Q: What does HSE06, as a correction to r²SCAN+rVV10 give for the (02-21) surface of WTeO6 (space group R-3) (remark: about 1.3 eV less on a face of like energy)?
A: The ionization potential from the HSE06 hybrid functional is 9.35 eV and the electron affinity χ of the lowest-energy surface calculated with HSE06 is 5.87 eV.

Task: estimate the r²SCAN result for the (10-1) surface of Mg13Al2O16 (space group C2/m).
Answer: surface formation energy 1.01 J/m²

Task: estimate the r²SCAN result for Au₂Ti₄N₃ (space group #164).
Answer: calculated density 9.56 g/cm^3, energy above the convex hull of competing phases 32 meV per atom and density of states at the Fermi level 0.56 per eV per atom

Task: estimate the r²SCAN result for KSrPaZrO₆ (space group #4).
Answer: ΔEf -3.46 eV per atom